DFT results

* monoclinic hafnium oxide in P2$_1$/c, complex formed by fluorine substituting for oxygen and an oxygen vacancy, on O bonded to 4 Hf at 2.20 Å on average and O bonded to 3 Hf at 2.08 Å on average, magnetization 1 μB per cell at charge +2 and 0 μB per cell at charge +1, not the lowest-energy form at charge +2: r2SCAN meta-GGA (remark: the pair isn't bound at some charges; such values missed their lab check) Franck–Condon energy E$_{FC}$ in final charge state +2, from the ground-state geometry of initial charge state +1 0.94 eV, HR factor, q = +2, starting at the q = +1 geometry 29, effective vibrational energy ħΩ of the charge +2 state along the +2/+1 configuration coordinate 26 meV, Franck–Condon energy E$_{FC}$ in final charge state +1, from the ground-state geometry of initial charge state +2 0.94 eV, HR factor, q = +1, starting at the q = +2 geometry 28, effective vibrational energy ħΩ of the charge +1 state along the +2/+1 configuration coordinate 27 meV